Simulation summary

HSE06 (partly with r2SCAN force constants) + T-matrix run on alpha-Al2O3 (space group R-3c), P on Al's site, charge -2, P relaxed off the site (remark: not checked against measurements; the defect's scattering is probably a little low; a weak resonance can come from the cell's size) finished: resonance frequency for phonon scattering = 3.3 THz